Computed values

r²SCAN+rVV10 predicts that Co(0001) in contact with polar orthorhombic hafnia-structured HfO2(100) (remark: this method failed a lab check: a work of adhesion's change between two substrates) has a work of separation of 1.40 J/m², a work of adhesion (at most twice the metal's surface energy) of 1.40 J/m² and a contact angle of 117 degrees.
r²SCAN+rVV10 predicts that orthorhombic SrV2O6(001) covered by hexagonal LiPd(10-11) has a shortest distance across of 1.78 Å and an interface dipole of -0.90 eV.
r²SCAN+rVV10 gives orthorhombic LiC(101) covered by TaN(10-10) [P-6m2] a shortest distance across of 2.37 Å and an interface dipole of 0.05 eV.
r²SCAN+rVV10 with HSE06 band edges predicts that a film of cubic RhSi(110) on tetragonal AlGaAs2(112) [zincblende (110)] (remark: this method failed a lab check: a barrier's change between two metals on one substrate) has an electron barrier of 0.94 eV and a hole barrier of 0.81 eV.
r²SCAN+rVV10 predicts that tetragonal WO3(001) covered by cubic LiZn(111) (remark: this method failed a lab check: work of separation) has a work of separation of 1.74 J/m².
r²SCAN+rVV10 predicts that kesterite Cu2ZnGeTe4(100) covered by 1:2 ordered perovskite Ba3MgNb2O9(10-12) has a work of separation of 0.76 J/m², a shortest distance across of 1.84 Å and an interface dipole of -0.57 eV.
r²SCAN+rVV10 gives hexagonal WS2(0001) covered by rhombohedral CaCN2(11-20) a work of separation of 0.36 J/m², a shortest distance across of 2.95 Å and an interface dipole of -0.09 eV.
r²SCAN predicts that a crystalline NbYC2 gate on a-ZrO2, with 7 interfacial O atoms per nm² (remark: a learned potential made the glass) has a work function of the parted electrode of 4.051 eV.